Simulation summary

Calculations on the (110) surface of Ta in Im-3m (4.6 Å film) with WC yield a density of states within about 0.2 eV of the Fermi level of 1.476 states/eV per atom.
Calculations on MgLiBi in #216 with BLYP yield a density of states within about 0.2 eV of the Fermi level of 0.247 states/eV per atom and a mean Fermi velocity of 6.400 10⁵ m/s.
Calculations on InCu3O2 in #166 with GGA-PBEsol yield a density of states within about 0.2 eV of the Fermi level of 0.076 states/eV per atom.
Calculations on TaWN2(11-20) surface in #156 (4.5 Å film) with GGA-PBE yield a density of states within about 0.2 eV of the Fermi level of 0.357 states/eV per atom.
Calculations on a sheet of TaAsCl in R3m (3 layers) with r²SCAN yield a density of states within about 0.2 eV of the Fermi level of 0.456 states/eV per atom.
Calculations on Ta2GaC MAX phase(10-10) surface (13.4 Å film) with GGA-PBEsol yield a density of states within about 0.2 eV of the Fermi level of 0.433 states/eV per atom.
With LDA, we obtain for a (100) film of GeTe (about 12 Å thick, with Cd for the outermost Ge) a density of states within about 0.2 eV of the Fermi level of 0.336 states/eV per atom.
Calculations on marcasite-type CuSe2(100) surface (9.9 Å film) with PBE+D3(BJ) yield a density of states within about 0.2 eV of the Fermi level of 0.586 states/eV per atom.